crystal, space group, theory, remark, result
Mo2W3Nb3, "Immm, orthorhombic", r2SCAN meta-GGA, "metallic, and in good metals electrons carry most of the heat", B/G 2.52; longitudinal speed of sound 5.49 km s⁻¹; shear sound velocity 2.80 km s⁻¹; mean sound velocity vm 3.13 km s⁻¹; ΘD 367 K; minimum lattice thermal conductivity 0.95 W/m-K
Sn6InRu4, "I-42m, tetragonal", r2SCAN meta-GGA, -, wavelength of the dip in reflectivity 720 nm; reflectivity at the dip wavelength 43 %
ordered NbGa1.5Al1.5, "P-4m2, tetragonal", r2SCAN meta-GGA, -, B0 137 GPa
SnIn3Ir, "C2/m, monoclinic", r2SCAN meta-GGA, -, density of states at the Fermi energy including spin-orbit interaction 0.49 per eV per atom
Au3Ag2Cu3, "Immm, orthorhombic", r2SCAN meta-GGA, "metallic, and in good metals electrons carry most of the heat", B/G 4.36; longitudinal speed of sound 3.66 km s⁻¹; shear sound velocity 1.53 km s⁻¹; mean sound velocity vm 1.73 km s⁻¹; ΘD 208 K; minimum lattice thermal conductivity 0.61 W/m-K
Ga6InMg12, "R-3, rhombohedral", r2SCAN meta-GGA, -, minimum magnesium–gallium bond distance d_min 2.89 Å; minimum magnesium–indium bond distance d_min 3.11 Å
Pb6WO12B2, "Cmcm, orthorhombic", r²SCAN+rVV10, -, mean atoms-in-molecules (AIM) basin volume for Pb 23.6 Å^3; mean atoms-in-molecules (AIM) basin volume for W 11.7 Å^3; mean atoms-in-molecules (AIM) basin volume for B 1.5 Å^3; mean atoms-in-molecules (AIM) basin volume for O 15.2 Å^3
Sr2HfMoO6, P21/c, r²SCAN+U, -, Mo spin moment magnitude (with SOC) 1.08 μB